First-principles data

compound; space group; functional; V/N [Å³ per atom]
Ti5Cu8Ga3; Pmmm; DFT (r2SCAN); 13.6